Cd2Hg3Te5 [Imm2, #44], (100)-oriented surface, 4.6 Å slab; HSE06 hybrid DFT; mean distance to the nearest neighbour 2.756 Å; distance between the film's outermost nuclei 2.828 Å; shortest distance between two atoms 2.750 Å
Cs2AgCuBr6 [I4/mmm, #139], (100)-oriented surface, 11.1 Å slab; HSE06 hybrid DFT; mean distance to the nearest neighbour 2.671 Å; distance between the film's outermost nuclei 10.90 Å; shortest distance between two atoms 2.321 Å
ThRuSi3 [I4mm], (100) surface, 6.3 Å film; r2SCAN meta-GGA; mean distance to the nearest neighbour 2.499 Å; distance between the film's outermost nuclei 4.356 Å; shortest distance between two atoms 2.278 Å
YScInAl [F-43m, #216], (110)-oriented surface, 10.0 Å slab; r2SCAN meta-GGA; mean distance to the nearest neighbour 3.045 Å; distance between the film's outermost nuclei 8.010 Å; shortest distance between two atoms 3.013 Å
La2GaTe [R-3m, #166], (11-20)-oriented surface, 10.8 Å slab; r2SCAN meta-GGA; mean distance to the nearest neighbour 3.041 Å; distance between the film's outermost nuclei 9.052 Å; shortest distance between two atoms 2.928 Å
GaB2As2Sb [Imm2, #44], (100)-oriented surface, 5.3 Å slab; r2SCAN meta-GGA; mean distance to the nearest neighbour 2.167 Å; distance between the film's outermost nuclei 4.506 Å; shortest distance between two atoms 2.049 Å
CaSn2Bi2 [R-3m, #166], (0001)-oriented surface, 8.9 Å slab; r2SCAN meta-GGA; mean distance to the nearest neighbour 3.100 Å; distance between the film's outermost nuclei 7.104 Å; shortest distance between two atoms 3.053 Å
Li4CuNCl2 [Immm, #71], (100)-oriented surface, 7.2 Å slab; r2SCAN meta-GGA; mean distance to the nearest neighbour 2.021 Å; distance between the film's outermost nuclei 6.047 Å; shortest distance between two atoms 1.748 Å
NiAgCu5 [I4mm, #107], (100)-oriented surface, 6.6 Å slab; DFT (PBEsol); mean distance to the nearest neighbour 2.441 Å; distance between the film's outermost nuclei 5.633 Å; shortest distance between two atoms 2.366 Å
Ta2NbCN2 [P3m1, #156], (11-20)-oriented surface, 4.4 Å slab; r2SCAN meta-GGA; mean distance to the nearest neighbour 2.093 Å; distance between the film's outermost nuclei 2.832 Å; shortest distance between two atoms 2.023 Å
RaCd2As2 [P-3m1, #164], (11-20)-oriented surface, 6.8 Å slab; HSE06 hybrid DFT; mean distance to the nearest neighbour 2.819 Å; distance between the film's outermost nuclei 4.856 Å; shortest distance between two atoms 2.675 Å
Sc3Zn4Al2 [C2/m, #12], (001)-oriented surface, 21.8 Å slab; r2SCAN meta-GGA; mean distance to the nearest neighbour 2.629 Å; distance between the film's outermost nuclei 19.83 Å; shortest distance between two atoms 2.494 Å